ωB97M-V/SMD//B3LYP-D4 predicts that the Ge–O bond-breaking reaction between HF and Ge(OH)3-OH with participation of H3O⁺ under aqueous conditions (1 M pre-complexed etchant, +3 explicit H2O, associative route) (remark: this method missed its lab check) has an activation free energy at 25 °C (largest rise from the reactants or any earlier minimum) of 36.4 kJ/mol and a base-10 logarithm of the per-bond Eyring rate in s⁻¹ at 25 °C and a pre-associated etchant concentration of 1 mol L⁻¹ of 6.4. ωB97M-V/SMD//B3LYP-D4 gives the aqueous oxidation of the Ge-H bond of GeH2(SiH3)-H (a cluster model of SiGe) by H2O2 (3 further explicit waters, etchant at 1 mol/L, one-step oxidation) (remark: this method missed its lab check; B3LYP-D4 and ωB97M-V disagree, so the saddle may be misplaced; probably too high, as this functional overestimates saddles with a long O-O bond; ωB97M-V's barriers for Ge and SiGe are far above those from measured etch rates) an activation free energy at 25 °C (largest rise from the reactants or any earlier minimum) of 168.8 kJ/mol, a base-10 logarithm of the per-bond Eyring rate in s⁻¹ at 25 °C and an etchant concentration of 1 mol L⁻¹ of -16.8 and a common logarithm of the per-bond second-order rate constant k2 in L mol⁻¹ s⁻¹ (Eyring theory, 25 °C, infinite dilution) of -16.8. LC-ωPBE-D3(BJ)/SMD//B3LYP-D4 gives the aqueous cleavage of the Si-H bond of Si(AsH2)(SiH3)(OH)-H (a cluster model of silicon with arsenic) by F⁻ (3 additional explicit water molecules, 1 M etchant, associative mechanism) (remark: this method missed its lab check) an activation free energy at 25 °C (largest rise from the reactants or any earlier minimum) of 96.1 kJ/mol and a base-10 logarithm of the per-bond Eyring rate in s⁻¹ at 25 °C and an etchant concentration of 1 mol L⁻¹ of -4.0. ωB97M-V/C-PCM//B3LYP-D4 gives the aqueous cleavage of the Si-O bond of Si(OH)-O at a corner of the cube Si8O12, whose other corners bear H (a cluster model of SiO2) by water (3 further explicit waters, in pure water, associative path) (remark: this method missed its lab check) an activation free energy at 25 °C (largest rise from the reactants or any earlier minimum) of 103.4 kJ/mol and a common logarithm of the transition-state theory (TST) rate per bond per second in pure water at 25 °C of -5.3.